Simulation summary

MoCr₄Ir (F-43m) was studied in r²SCAN, where its 4d-projected electron count per Mo site in the occupied bands equals 5.2, its band center ε_4d − E_F of occupied Mo states equals -2.48 eV, its 3d-projected electron count per Cr site in the occupied bands equals 5.1, its band center ε_3d − E_F of occupied Cr states equals -2.30 eV, its 5d-projected electron count per Ir site in the occupied bands equals 7.8 and its band center ε_5d − E_F of occupied Ir states equals -3.50 eV.
Y₃Ga (I-4) was studied in r²SCAN, where its site-projected magnetic moment of Ga equals -0.05 μ_B.
Within r²SCAN, La₂Cu₂Ge₃ (Cmcm) is found to have an imaginary dielectric function ε_2 (interband only) at 0.5 eV of 43, an imaginary dielectric function ε_2 (interband only) at 0.75 eV of 29, an imaginary dielectric function ε_2 (interband only) at 1 eV of 20, an imaginary dielectric function ε_2 (interband only) at 1.25 eV of 20, an imaginary dielectric function ε_2 (interband only) at 1.5 eV of 21 and an imaginary dielectric function ε_2 (interband only) at 2 eV of 24.
Within HSE, InV2O5 (Cmcm) is found to have a calculated E_gap of 0.00 eV.
Within r²SCAN, BaNiP (P2₁/c) is found to have a percentage of solar radiation absorbed by an opaque slab of 55 %, a luminous transmittance T_lum for a 10 nm thin film of 44 %, a hyperbolic window width of 0.00 eV and an average interband ε₂ between 800 and 2500 nm of 23.
Within r²SCAN, K3NpMo2O10 (P-1) is found to have a net magnetization of 0.00 μB/atom.
La₂MgNi₃Sb₄ (P-4m2) was studied in r²SCAN, where its imaginary dielectric function ε_2 (interband only) at 0.5 eV equals 43, its imaginary dielectric function ε_2 (interband only) at 0.75 eV equals 26, its imaginary dielectric function ε_2 (interband only) at 1 eV equals 23, its imaginary dielectric function ε_2 (interband only) at 1.25 eV equals 21, its imaginary dielectric function ε_2 (interband only) at 1.5 eV equals 20 and its imaginary dielectric function ε_2 (interband only) at 2 eV equals 19.
CuScSnTeSe₂ (Cmcm) was studied in r²SCAN, where its VBM-referenced center of mass of the occupied Se 4p partial DOS equals -3.44 eV.
ZrRuAs (P-62m) was studied in r²SCAN, where its magnitude of C_Q(Ru) equals 44.6 MHz and its highest Ru NQR frequency equals 12.3 MHz.
Ag₂Au₈Sb (P4/mmm) was studied in r²SCAN, where its R(450 nm) equals 59 %, its R(550 nm) equals 70 %, its R(633 nm) equals 72 % and its R(650 nm) equals 75 %.
Eu(NH3)(BH4)2 (Pnma) was studied in HSE, where its calculated lowest direct bandgap equals 3.71 eV.
La₆YAl (P4/mmm) was studied in r²SCAN, where its heat of formation equals -0.07 eV per atom.
Within r2SCAN+rVV10, C35H27N3O2 (C2) is found to have an average QTAIM charge of C of 0.12 e, an average QTAIM charge of H of 0.06 e, an average QTAIM charge of O of -1.13 e and an average QTAIM charge of N of -1.21 e.
CsBePaSe₄ (P2₁/m) was studied in r2SCAN+rVV10, where its minimum beryllium–selenium bond distance d_min equals 2.20 Å, its minimum protactinium–selenium bond distance d_min equals 2.74 Å and its minimum cesium–selenium bond distance d_min equals 3.45 Å.
Within r2SCAN shifted to the HSE06 gap, NaAgTc₂O₈ (P-3m1) is found to have a refractive index at 589 nm (E ⊥ c) of 2.17 and a n (E ∥ c, λ = 589 nm) of 2.10.
Within r2SCAN+rVV10, La₄AuSe₃ (P2/c) is found to have a 4p-projected electron count per Se site in the occupied bands of 4.4 and a band center ε_4p − E_F of occupied Se states of -4.20 eV.